First-principles data

We ran r²SCAN+rVV10 on an isolated slab with 5 metal-atom layers built from bulk P21/c HfO₂ in the (1̄11) orientation (2 F in place of one O, substitution density 2 per 44 Å² on each surface) (remark: not checked against measurements; the k-mesh can miss a band edge) and found that its depth of the bulk conduction band minimum below the mean vacuum level of the two faces is 3.76 eV.

When a polar o-phase (Pca21) Hf₀.₅Zr₀.₅O₂ (110) film with 8 layers of metal ions and vacuum on both sides (c-axis polarization, alternating hafnium and zirconium planes, HCl uptake of 3 per 37 Å² per side) is calculated with r²SCAN+rVV10 (remark: not checked against measurements; sensitive to the arrangement of H; the k-mesh can miss a band edge), the depth of the bulk conduction band minimum below the mean vacuum level of the two faces is 4.09 eV.

We ran one-shot HSE06 on r²SCAN+rVV10 orbitals and geometries on a free-standing (-101) film of 8 cation layers cut from monoclinic (P21/c) ZrO2 (2×1 cell, bare) (remark: not checked against measurements; the k-mesh can miss a band edge) and found that its depth of the bulk conduction band minimum below the mean vacuum level of the two faces is 2.09 eV.

We ran one-shot HSE06 on r²SCAN+rVV10 orbitals and geometries on a free-standing (110) film of 5 cation layers cut from α-PbO2-type (Pbcn) TiO2 (indexed on a 4.5 × 5.5 × 4.9 Å cell, bare) (remark: not checked against measurements; one-shot gaps come out too wide in this compound; the k-mesh can miss a band edge) and found that its depth of the bulk conduction band minimum below the mean vacuum level of the two faces is 3.59 eV.